We ran r²SCAN on the Pd-Zn compound Pd₈Zn (I4/mmm) and found that its imaginary dielectric function ε2 (interband only) at 0.5 eV is 79, its imaginary dielectric function ε2 (interband only) at 0.75 eV is 55, its imaginary dielectric function ε2 (interband only) at 1 eV is 43, its imaginary dielectric function ε2 (interband only) at 1.25 eV is 35, its imaginary dielectric function ε2 (interband only) at 1.5 eV is 26 and its imaginary dielectric function ε2 (interband only) at 2 eV is 18.
When the strontium bismuth zirconium oxide SrBi₂ZrO₆ (R3) is calculated with r2SCAN shifted to the HSE06 gap with spin–orbit coupling, the long-wavelength refractive index is 2.27, the ε_inf is 5.14, the real part of the complex refractive index at 589 nm is 2.38, the birefringence in the long-wavelength limit is 0.071, the optical anisotropy Δn (589 nm) is 0.093 and the constringence is 15.
We ran r2SCAN+rVV10 shifted to the HSE06 gap on the lanthanum indium aluminum sulfide LaIn₂AlS₆ (C2/c) and found that its long-wavelength refractive index is 2.37, its ε_inf is 5.60, its real part of the complex refractive index at 589 nm is 2.51, its birefringence in the long-wavelength limit is 0.066, its optical anisotropy Δn (589 nm) is 0.057 and its constringence is 12.
When the niobium nickel antimonide NbNi₉Sb₂ (P4/mmm) is calculated with r²SCAN, the average QTAIM charge of Nb is 1.28 e, the average QTAIM charge of Ni is -0.19 e and the average QTAIM charge of Sb is 0.24 e.
When the Rh-Pt compound Rh₃Pt₄ (Immm) is calculated with r²SCAN (remark: metallic, and in good metals electrons carry most of the heat), the Pugh's ratio B/G is 2.35, the P-wave velocity VP is 4.57 km/s, the transverse acoustic velocity is 2.38 km/s, the average elastic wave velocity vm is 2.66 km/s, the θD is 324 K and the lower limit of lattice thermal conductivity is 0.87 W m⁻¹ K⁻¹.
When CaZn3Sb3 (P63/m) is calculated with r2SCAN+rVV10, the n(Zn 3d) per atom summed over filled states is 10, the centroid of the occupied Zn 3d PDOS (EF = 0) is -7.36 eV, the n(Sb 5s) per atom summed over filled states is 1.8, the centroid of the occupied Sb 5s PDOS (EF = 0) is -9.17 eV, the n(Sb 5p) per atom summed over filled states is 4.4 and the centroid of the occupied Sb 5p PDOS (EF = 0) is -2.31 eV.
We ran r²SCAN on Zr6RuIn2 (P-62m) (remark: metallic, and in good metals electrons carry most of the heat) and found that its Pugh's ratio B/G is 2.35, its P-wave velocity VP is 4.70 km/s, its transverse acoustic velocity is 2.45 km/s, its average elastic wave velocity vm is 2.74 km/s, its θD is 292 K and its lower limit of lattice thermal conductivity is 0.68 W m⁻¹ K⁻¹.
We ran r²SCAN on the Ca-Mg-Au-Sn compound Ca₂MgAu₄Sn₃ (P4̄m2) and found that its cell volume per atom is 23.6 A^3/atom.
When Fe4CoRh3 (P4/mmm) is calculated with r²SCAN, the net magnetization is 2.25 μB per atom.
We ran r²SCAN on the Mg-Pd-Zn compound Mg₂Pd₈Zn (P4/mmm) and found that its formation energy from the elements is -0.38 eV per atom.
We ran HSE06 on the rubidium zinc vanadium fluoride Rb₃Zn₂VF₉ (P3̄m1) and found that its calculated min. direct gap is 3.07 eV.
When the sodium lithium niobium selenide NaLiNb₂Se₄ (P3̄m1) is calculated with HSE06, the calculated min. direct gap is 1.59 eV and the calculated band gap including spin-orbit coupling is 0.97 eV.
We ran r²SCAN on Ba2AuO3 (Cmcm) and found that its average QTAIM charge of Ba is 1.53 e, its average QTAIM charge of Au is 0.60 e and its average QTAIM charge of O is -1.22 e.
We ran r2SCAN+rVV10 on the 119Sn nuclear gamma resonance (NGR) spectrum of SnGe₂F₆ (C2/c) and found that its Sn IS vs. CaSnO₃ or SnO₂ is 4.08 mm/s, its quadrupole splitting ΔEQ of Sn is 1.23 mm/s, its principal EFG component Vzz at the Sn site is -13.5 ×10²¹ V/m² and its electric field gradient asymmetry η at the tin nucleus is 0.78.
When the V-Al compound V₃Al (P2₁/m) is calculated with r²SCAN, the mean Bader atomic volume of vanadium is 13.5 Å^3 and the mean Bader atomic volume of aluminum is 15.1 Å^3.
We ran r²SCAN on Sc12Fe6Sb (Im-3) and found that its total DOS at the Fermi energy calculated with SOC is 0.91 per eV per atom.